First-principles data

GeSi6C(11-20) [R3m], 7.4 Å thin film / r2SCAN+SOC / E_surf 1.4 J/m²
Ba3LaAg4 [P4/mmm] / DFT-PBEsol (remark: without LO-TO splitting) / highest-frequency Γ mode without LO–TO splitting 106 cm^-1
Ti3Pd3SiGe2 [P-62m] / DFT (LDA) (remark: doubtful: it includes the strain energy of another functional's geometry) / enthalpy of formation -0.8 eV atom⁻¹
NiPt7Al4 [Pm] / EAM (force field) (remark: doubtful: it relaxed to a cell whose proportions differ from the given one's by over 8%) / speed of sound (shear waves, polycrystal) 2.037 km/s / Debye temperature from elastic wave velocities 279.2 K